Simulation summary

formula, system, theory, remark, Ga 1s BE shift (initial state only) vs. mean Ga BE of the defect-free film [eV], "Ga 1s binding energy shift in the initial-state approximation, relative to the same atom without the defect [eV]"
amorphous In-Ga oxide (In:Ga = 1:2), "Ga atom (bonded to 4 O; 3.08 Å from the defect) at interstitial H (charge +1; as a hydroxyl; nearest metals Ga at 2.4 Å, In at 2.6 Å, In at 2.7 Å, In at 3.0 Å and Ga at 3.1 Å)", r²SCAN, "not checked against measurements; a learned potential made the glass; without the cell's charged background, about 0.2 eV higher per unit of positive charge; with the core hole its sign may differ", 0.30, 0.10
amorphous indium gallium zinc oxide with an atomic ratio of In:Ga:Zn = 1:2:1, "Ga atom (bonded to 4 O; to 5 O without the defect; 4.00 Å from the defect) at an O vacancy holding one H (charge -1; as H on metal; the missing O was bonded to 2 Ga and 1 Zn; nearest metals Ga at 1.4 Å, Ga at 2.1 Å, Zn at 2.6 Å, Ga at 2.9 Å and Ga at 3.1 Å)", r²SCAN, "not checked against measurements; a learned potential made the glass; it may ionize in a larger cell; metals trap two of the electrons, and in HSE06 such forms are almost never as stable as charge +1; without the cell's charged background, about 0.2 eV higher per unit of positive charge; with the core hole its sign may differ", -0.07, -0.10
a-In-Ga-O (cation ratio In:Ga = 1:5), "Ga atom (bonded to 6 O; 2.67 Å from the defect) at interstitial H (charge +1; as a hydroxyl; nearest metals Ga at 2.5 Å, In at 2.6 Å, Ga at 2.6 Å, In at 2.6 Å and Ga at 2.7 Å)", r²SCAN, "not checked against measurements; a learned potential made the glass; without the cell's charged background, about 0.2 eV higher per unit of positive charge; with the core hole its sign may differ", -0.31, 0.37
a-Ga-Zn-O (cation ratio Ga:Zn = 5:1), "Ga atom (bonded to 4 O; 3.57 Å from the defect) at an O vacancy (charge +2; the missing O was bonded to 3 Ga; nearest metals Ga at 1.8 Å, Ga at 1.9 Å, Ga at 2.6 Å, Ga at 3.2 Å and Ga at 3.3 Å)", r²SCAN, "not checked against measurements; a learned potential made the glass; includes a lasting rearrangement of the glass; without the cell's charged background, about 0.2 eV higher per unit of positive charge; with the core hole its sign may differ", 0.34, 0.35
Ga2O3 (amorphous), "Ga atom (with a share of the trapped electrons; neighbours O at 1.82, 1.92 and 1.95 Å; nearest metal Ga at 2.33 Å; 3.89 Å from the defect) at interstitial H (charge -1; as a hydroxyl; nearest metals Ga at 2.5 Å, Ga at 2.5 Å, Ga at 2.8 Å, Ga at 2.9 Å and Ga at 3.1 Å)", r²SCAN, "not checked against measurements; a learned potential made the glass; metals trap two of the electrons; without the cell's charged background, about 0.2 eV higher per unit of positive charge; with the core hole its sign may differ", -0.30, -0.37
amorphous indium gallium zinc oxide with an atomic ratio of In:Ga:Zn = 4:1:1, "Ga atom (bonded to 4 O; 2.94 Å from the defect) at an O vacancy holding one H (charge -1; as H on metal; the missing O was bonded to 2 In, 1 Ga and 1 Zn; nearest metals Zn at 2.0 Å, In at 2.2 Å, In at 2.3 Å, Ga at 2.5 Å and Ga at 3.3 Å)", r²SCAN, "not checked against measurements; a learned potential made the glass; it may ionize in a larger cell; metals trap two of the electrons, and in HSE06 such forms are almost never as stable as charge +1; without the cell's charged background, about 0.2 eV higher per unit of positive charge; with the core hole its sign may differ", -0.07, -0.10
amorphous indium gallium zinc oxide with an atomic ratio of In:Ga:Zn = 2:3:1, "Ga atom (bonded to 4 O; 3.41 Å from the defect) at interstitial H (charge +1; as a hydroxyl; nearest metals Ga at 2.4 Å, Ga at 2.6 Å, In at 2.7 Å, Ga at 2.8 Å and Ga at 3.0 Å)", r²SCAN, "not checked against measurements; a learned potential made the glass; without the cell's charged background, about 0.2 eV higher per unit of positive charge; with the core hole its sign may differ", 0.34, 0.03
amorphous In-Ga oxide (In:Ga = 2:1), "Ga atom (bonded to 4 O; 2.85 Å from the defect) at interstitial H (charge +1; as a hydroxyl; nearest metals Ga at 2.4 Å, In at 2.6 Å, Ga at 2.8 Å, Ga at 2.9 Å and In at 3.0 Å)", r²SCAN, "not checked against measurements; a learned potential made the glass; without the cell's charged background, about 0.2 eV higher per unit of positive charge; with the core hole its sign may differ", 0.30, 0.06
a-Ga-Zn-O (cation ratio Ga:Zn = 2:1), "Ga atom (bonded to 4 O; 3.19 Å from the defect) at an O vacancy holding one H (charge +1; as H on metal; the missing O was bonded to 2 Ga and 1 Zn; nearest metals Ga at 1.9 Å, Zn at 2.0 Å, Ga at 2.5 Å, Ga at 2.5 Å and Zn at 3.5 Å)", r²SCAN, "not checked against measurements; a learned potential made the glass; includes a lasting rearrangement of the glass; without the cell's charged background, about 0.2 eV higher per unit of positive charge; with the core hole its sign may differ", 0.24, 0.10
a-In-Ga-O (cation ratio In:Ga = 1:1), "Ga atom (with a share of the trapped electrons; neighbours O at 1.86, 1.87 and 1.91 Å; nearest metal In at 2.60 Å; 4.75 Å from the defect) at interstitial H (charge -1; as a hydroxyl; nearest metals In at 2.4 Å, Ga at 2.6 Å, In at 2.8 Å, Ga at 3.1 Å and Ga at 3.3 Å)", r²SCAN, "not checked against measurements; a learned potential made the glass; metals trap two of the electrons, and in HSE06 such forms are almost never as stable as charge +1; without the cell's charged background, about 0.2 eV higher per unit of positive charge; with the core hole its sign may differ", 0.15, -0.21
amorphous indium gallium zinc oxide with an atomic ratio of In:Ga:Zn = 1:3:2, "Ga atom (bonded to 5 O; 3.73 Å from the defect) at an O vacancy holding one H (charge +1; as H on metal; the missing O was bonded to 2 Ga and 2 Zn; nearest metals Zn at 1.7 Å, Ga at 1.9 Å, Ga at 2.3 Å, Zn at 2.4 Å and Ga at 3.4 Å)", r²SCAN, "not checked against measurements; a learned potential made the glass; without the cell's charged background, about 0.2 eV higher per unit of positive charge; with the core hole its sign may differ", 0.26, 0.25
amorphous Ga-Zn oxide (Ga:Zn = 1:2), "Ga atom (bonded to 4 O; 3.53 Å from the defect) at interstitial H (charge -1; as H on metal; nearest metals Zn at 1.7 Å, Ga at 1.7 Å, Zn at 2.7 Å, Zn at 3.0 Å and Zn at 3.1 Å)", r²SCAN, "not checked against measurements; a learned potential made the glass; usually not the lowest form at this charge; without the cell's charged background, about 0.2 eV higher per unit of positive charge; with the core hole its sign may differ", 0.50, 0.15
amorphous indium gallium zinc oxide with an atomic ratio of In:Ga:Zn = 1:4:1, "Ga atom (bonded to 4 O; 3.86 Å from the defect) at an O vacancy (charge +2; the missing O was bonded to 2 In and 1 Ga; nearest metals In at 2.3 Å, Ga at 2.7 Å, In at 2.8 Å, Ga at 3.1 Å and Ga at 3.3 Å)", r²SCAN, "not checked against measurements; a learned potential made the glass; without the cell's charged background, about 0.2 eV higher per unit of positive charge; with the core hole its sign may differ", -0.58, -0.13
a-Ga-Zn-O (cation ratio Ga:Zn = 1:5), "Ga atom (bonded to 4 O; 3.50 Å from the defect) at interstitial H (charge -1; as H on metal; nearest metals Zn at 1.6 Å, Zn at 1.8 Å, Zn at 3.1 Å, Zn at 3.2 Å and Ga at 3.3 Å)", r²SCAN, "not checked against measurements; a learned potential made the glass; usually not the lowest form at this charge; without the cell's charged background, about 0.2 eV higher per unit of positive charge; with the core hole its sign may differ", 0.20, 0.03
amorphous InGaZnO4 with a low mass density of 4.75 g cm⁻³, "Ga atom (bonded to 4 O; 2.99 Å from the defect) at an O vacancy (charge 0; the missing O was bonded to 2 In and 1 Ga; nearest metals In at 1.5 Å, Ga at 1.7 Å, Zn at 2.5 Å, In at 2.7 Å and Ga at 3.0 Å)", r²SCAN, not checked against measurements; a learned potential made the glass; includes a lasting rearrangement of the glass; with the core hole its sign may differ, 0.20, -0.19
amorphous indium gallium zinc oxide with an atomic ratio of In:Ga:Zn = 2:1:1, "Ga atom (bonded to 4 O; 3.04 Å from the defect) at an O vacancy with one H 2.3 Å away (charge -1; as H on metal; the missing O was bonded to 1 In and 2 Ga; the metals nearest to the vacant site are Ga at 1.7 Å, In at 1.7 Å, Ga at 2.2 Å, Zn at 3.2 Å and In at 3.2 Å)", r²SCAN, "not checked against measurements; a learned potential made the glass; it may ionize in a larger cell; metals trap two of the electrons, and in HSE06 such forms are almost never as stable as charge +1; without the cell's charged background, about 0.2 eV higher per unit of positive charge; with the core hole its sign may differ", 0.20, 0.15